Calculated properties

When the reaction Al(tfac)2* + F* → Al vacancy + AlF(tfac)2(g) (tfac = trifluoroacetylacetonate) at a top Al atom (originally bonded to 6 F) on α-AlF₃(011̄2), six-coordinated site (1.92 nm² cell) is calculated with ωB97M-V//r2SCAN+rVV10 (remark: not checked against measurements; a state may be metastable), the E_des of the etch product is 5.93 eV.